Calculated properties

SrGeCl₄ (P4/nmm, No. 129) by rev-vdW-DF2 → hole mass (harmonic mean over directions) 1.415 m_e
Al2B3N4P (Cm) by rev-vdW-DF2 → hole mass (harmonic mean over directions) 0.406 m_e
BaCa2S3 (P-3m1) by PBEsol → hole mass (harmonic mean over directions) 0.470 m_e, shear modulus (Hill average) 34.20 GPa, Young's modulus (Hill average) 85.03 GPa, elastic constant C11 94.92 GPa, elastic constant C12 30.28 GPa
NiCdTi₂O₆ (R3, No. 146) by WC (remark: doubtful) → hole mass (harmonic mean over directions) 4.250 m_e
Pb3Zr2O7 (I4/mmm), at 3 GPa by mBJ → hole mass (harmonic mean over directions) 0.626 m_e
WMo₃S₄Se₄ (P3m1, No. 156), +2% biaxial (0001) strain at constant perpendicular cell length by GFN1-xTB (tight binding) (remark: doubtful: it relaxed to a cell whose proportions differ from the given one's by over 8%) → hole mass (harmonic mean over directions) 1.224 m_e, energy relative to the unstrained cell 8.221 meV/atom, mean in-plane stress, positive in tension 3.422 GPa
CdSn₃O₄ (Cm, No. 8) by PBE (remark: doubtful) → hole mass (harmonic mean over directions) 0.794 m_e
Pb₂CuTeO₆ (I4/m, No. 87) by r2SCAN (remark: doubtful) → hole mass (harmonic mean over directions) 1.054 m_e
tetragonal ZrOS (P4/nmm), +1.5% biaxial strain in the (001) plane by LDA → hole mass (harmonic mean over directions) 0.426 m_e, energy relative to the unstrained cell 6.560 meV/atom, mean in-plane stress, positive in tension 5.187 GPa
Li₇NbO₆ (R3, No. 146) by r2SCAN → hole mass (harmonic mean over directions) 1.249 m_e
Hf₂Pt₂S₇Se (Cm, No. 8) by PBEsol → hole mass (harmonic mean over directions) 1.158 m_e
ordered Ga₀.₈Al₀.₂N (R3̄m, No. 166) by optB88-vdW (remark: doubtful) → hole mass (harmonic mean over directions) 0.689 m_e
ZrSn₃S₄Se₄ (P3m1, No. 156), (0001)-plane biaxial strain: -1.2% by LAK → hole mass (harmonic mean over directions) 0.304 m_e
CdZnW₂O₈ (P2, No. 3), (100)-plane biaxial strain: +1.6% by PBEsol+U (remark: doubtful) → hole mass (harmonic mean over directions) 1.262 m_e
TiSiO₄ (P2, No. 3) by r2SCAN (remark: doubtful) → hole mass (harmonic mean over directions) 2.438 m_e
ZrPtS₄ (P2/m, No. 10), -3% biaxial (100) strain at constant perpendicular cell length by PBE+rVV10L → hole mass (harmonic mean over directions) 0.474 m_e
SnSi₅C₆ (P3m1, No. 156), (0001)-plane biaxial strain: -2.4% by PBE+D3 → hole mass (harmonic mean over directions) 0.611 m_e, energy relative to the unstrained cell 22.15 meV/atom, mean in-plane stress, positive in tension -13.77 GPa
Na₂Li₂SeTe (P4mm, No. 99) by LDA (remark: doubtful) → hole mass (harmonic mean over directions) 0.635 m_e
cubic Li3Bi (Fm-3m) by r2SCAN → hole mass (harmonic mean over directions) 0.243 m_e
MoSeS (P3̄m1, No. 164) by GFN1-xTB (tight binding) (remark: doubtful: it relaxed to a cell whose proportions differ from the given one's by over 8%) → hole mass (harmonic mean over directions) 1.339 m_e
La₄LuSc₃O₁₂ (P1̄, No. 2), under +3% shear between [010] and [100] by PBE → hole mass (harmonic mean over directions) 1.112 m_e
GdInGa2O6 (Cm) by PBE (remark: doubtful) → hole mass (harmonic mean over directions) 2.505 m_e
Ba₂YInSe₅ (Cmc2₁, No. 36), (001)-plane biaxial strain: +1.5% by PBEsol → hole mass (harmonic mean over directions) 0.515 m_e, energy relative to the unstrained cell 2.328 meV/atom, mean in-plane stress, positive in tension 0.908 GPa
NaNbO₂S (P4/mmm, No. 123), P = 15 GPa by PBEsol → hole mass (harmonic mean over directions) 0.203 m_e
elpasolite Cs₂NaInCl₆, (001)-plane biaxial strain: -1.6% by PBEsol (remark: doubtful) → hole mass (harmonic mean over directions) 1.487 m_e
Ga₂AlSbAs₂ (Cm, No. 8), (001)-plane biaxial strain: +2% by SCAN → hole mass (harmonic mean over directions) 0.102 m_e
Mg₃Y₂As₄ (P4̄3m, No. 215), (001)-plane biaxial strain: -0.75% by mBJ → hole mass (harmonic mean over directions) 0.598 m_e
ordered Ge₂.₅Si₀.₅N₄ (R3̄m, No. 166), uniaxial strain ∥ [11̄00]: -2.4% by PBEsol (remark: doubtful) → hole mass (harmonic mean over directions) 0.768 m_e
ordered Mg₀.₁₂₅Zn₀.₈₇₅O (Pm, No. 6), uniaxial strain ∥ [010]: -1.6% by r2SCAN+D3(BJ) → hole mass (harmonic mean over directions) 0.662 m_e
YSc₂N₃ (P3̄m1, No. 164) by r2SCAN+rVV10 → hole mass (harmonic mean over directions) 0.359 m_e, shear modulus (Hill average) 150.4 GPa, Young's modulus (Hill average) 360.0 GPa, elastic constant C11 395.9 GPa, elastic constant C12 101.4 GPa
GaSe (C2/m, No. 12) by TASK → hole mass (harmonic mean over directions) 0.341 m_e [lab value: GaSe (phase not stated): hole mass 0.5 m_e (density-of-states, approximate value, p-type, Hall constant)]
X1-Lu₂SiO₅, (001)-plane biaxial strain: -1.5% by PBE → hole mass (harmonic mean over directions) 2.071 m_e, mean in-plane stress, positive in tension -4.853 GPa